Calculated properties

formula & case & functional & remark & result \\
\hline
Ru at a Σ = 13 (510)[001] symmetric tilt GB in body-centred cubic Mo & solute on the Mo site 1.6 Å away from the interface plane, boundary area of 0.76 nm² per solute atom & r²SCAN & this method missed its lab check & E_seg relative to a substitutional site in bulk Mo (negative if bound) -0.20 eV \\
Sn at the coincidence interface of Mo(110) with TiN(001) & one solute atom per 0.84 nm², matched at 12:10 surface cells, rotated by 26.2°, TiN strained by -1.9% and -4.1% & GGA-PBEsol & not checked against measurements; an idealized interface, with no sites tried inside the TiN & segregation energy at the preferred site with respect to the substitutional position in bulk Mo (negative = exothermic) -0.63 eV \\